Task: estimate the r2SCAN ΔSCF on r2SCAN+rVV10 geometries result for a B atom (bonded to 3 Cl, and to O of the surface) of intact adsorbed BCl3 on bare (100) face of MgO (coverage 0.71 per nm²) (remark: not checked against measurements; a bond of the surface opens).
Answer: B 1s chemical shift referenced to the boron atom bonded to 3 Cl in the free BCl3 molecule -2.59 eV, B 1s CLS in the initial-state approximation, relative to B bonded to 3 Cl in an isolated BCl3 molecule -1.46 eV and screening contribution to the B 1s binding energy shift with respect to B bound to 3 Cl atoms in gaseous BCl3 -1.13 eV

Q: What does PBEsol ΔSCF on r2SCAN+rVV10 geometries give for a B atom (bonded to 3 H, and to O of the surface) of intact adsorbed BH3 on OH-terminated α-cristobalite SiO2(101) bearing 4.9 single Si–OH groups per square nanometer (coverage 0.61 per nm²) (remark: not checked against measurements)?
A: The B 1s chemical shift referenced to the boron atom bonded to 3 H in the free BH3 molecule is -3.12 eV.